PBEsol on r²SCAN geometries gives dissolved Mn in TiB2 in P6/mmm (rich limits set by the pure elements or spontaneous vacancies, ignoring other compounds) (remark: not checked against measurements; may not be converged with the cell's size; this route is in doubt) a Ti-rich equilibrium activation enthalpy of interstitial diffusion, with its most stable site as the zero of energy of 5.41 eV and a B-rich equilibrium activation enthalpy of interstitial diffusion, with its most stable site as the zero of energy of 8.79 eV.